First-principles data

Al(C2H5)2(dmap) adsorbed on Al/Cu-terminated θ-CuAl2(101), dmap: 1-dimethylamino-2-propoxide / optB88-vdW//rev-vdW-DF2 (remark: the same calculation in rev-vdW-DF2 missed its lab check) / adsorption energy (negative if bound): -1.73 eV / formation energy (against Al(s), CH4(g), H2O(g), NH3(g) and H2(g)): 3.73 eV
CH3CH2I* decomposition to C2H5* and I* on the (111) face of rhodium carrying 1.9 acetylacetonate groups per square nanometer, 1.57 nm² cell, acac: acetylacetonate / harmonic transition-state theory on rev-vdW-DF2 (remark: this method missed its lab check on clean surfaces' barriers; any barrier to entering the layer is left out) / log10 of the reaction probability per collision from the gas (300 °C, if the layer doesn't block it): 0.0
amorphous In-Zn-O with In:Zn = 1:2, Zn atom (bonded to 4 O at 1.92 to 2.05 Å) (the higher in coupling of 2 such), defect-free, quenched sample 5 / r²SCAN (remark: such values missed their lab check; a learned potential made the glass) / quadrupole coupling C_Q of ⁶⁷Zn: 42.1 MHz / field-gradient asymmetry η: 0.54
zincblende zinc(II) selenide, vacancy-indium pair (Va_Se–In_Zn), charge +1 / r²SCAN (remark: such values missed their lab check, which had only other elements) / initial-state Zn 2p binding-energy shift from the perfect crystal (mean over 2 atoms 3.1 Å from the defect's centre): 0.77 eV / initial-state Zn 2p binding-energy shift from the perfect crystal (one atom 3.2 Å from the defect's centre): 0.79 eV / initial-state Se 3d binding-energy shift from the perfect crystal (mean over 3 atoms 3.3 Å from the defect's centre): 0.14 eV / initial-state Se 3d binding-energy shift from the perfect crystal (mean over 6 atoms 4.1 Å from the defect's centre): 0.44 eV / initial-state Se 3d binding-energy shift from the perfect crystal (mean over 3 atoms 4.6 Å from the defect's centre): 0.49 eV